Calculated properties

Within PBE, Bi2 F8 In1 Tl1 (Cm) is found to have an average distance d$_{avg}$ from Tl to the 6 nearest atoms of 2.841 angstrom and an average distance d$_{avg}$ from In to the 6 nearest atoms of 2.809 angstrom.